Simulation summary

Within RPBE, diffusion of the interstitial B in bulk θ-CuAl2 (remark: the same calculation in r2SCAN missed its lab check) is found to have a migration barrier E_m of 0.25 eV.